{"formula": "orthorhombic VCoSi", "sg": "Amm2", "case": "ε_biax = -1.5% in the (001) plane", "xc": "GGA-PBEsol", "maximum distance from Co to its first-shell neighbors [Å]": 2.731, "strain perpendicular to the (001) plane [%]": 1.064}